Formula, Symmetry, Method, Result
Co2 Ge4 O12 Zr1, "P4/nbm, no. 125", r2SCAN+U shifted to the HSE06 gap, onset of direct absorption at 1 per μm 4.85 eV; computed onset above band gap 0.75 eV; onset of direct absorption at 10 per μm 5.66 eV; direct absorption at 589 nm 0.00 per μm; efficiency of an ideal solar cell 0.5 μm thick by direct absorption 0.0 %
Cs1 Ni2 S3, "P-3m1, no. 164", r2SCAN meta-GGA, electron density of states mass 3.7 m_e; effective density of conduction states at 300 K 1.8e+20 per cm³; distance to the next conduction band 0.54 eV; hole mass 17 m_e; hole density of states mass 24 m_e; effective density of valence states at 300 K 3e+21 per cm³
La4Cu6MnS10, P-1, r2SCAN meta-GGA, Neel temperature 10 K; mean field temperature 14 K; Curie Weiss temperature -14 K; magnon bandwidth 1.5 meV; fastest magnon speed 1.2 km/s; slowest magnon speed 0.61 km/s
Li1 S4 Sb1 Tl2, "I-4, no. 82", HSE06 hybrid DFT, computed band gap 2.45 eV
Ba2 Ce1 Cs3 O6, "C2/m, no. 12", r2SCAN meta-GGA, magnetic moment 0.08 μB per atom
BaNiN, P4/mmm, r2SCAN meta-GGA, states at the Fermi level per eV per atom of its element (Ba 5d) 0.27; states at the Fermi level per eV per atom of its element (Ni 3d) 0.54; states at the Fermi level per eV per atom of its element (N 2p) 0.32
La6Ru2Au, C2/m, r2SCAN meta-GGA, states at the Fermi level 0.90 per eV per atom
Ca1 O3 S1, "P21/m, no. 11", r2SCAN with spin–orbit coupling, valence spin splitting 0.00 meV; valence spin splitting coefficient α 0.00 eV Å; conduction spin splitting 0.00 meV; conduction spin splitting coefficient α 0.00 eV Å